* zirconium silicide Zr5Si4 in P6_3/mcm: HSE N(E) within ~0.4 eV of E_F 0.383 states/eV per atom
* V2Ni13 intermetallic in P-1, Va(Ni)[0] (site 4 of 7), 30-atom host supercell, Ni-rich regime: vdW-DF2 (remark: doubtful: it includes the strain energy of another functional's geometry) formation energy 0.37 eV